Computed values

According to r2SCAN+D4, C14 YOs2 has a spin moment per Os atom of 0.00 μB. According to r2SCAN+D3, LaOs2 in P6_3/mmc has a spin moment per Os atom of 0.00 μB. According to HSEsol, CsOs2O6 in Fd-3m has a spin moment per Os atom of 1.00 μB. According to DFT (PBE), rutile OsO2 has a spin moment per Os atom of 0.00 μB.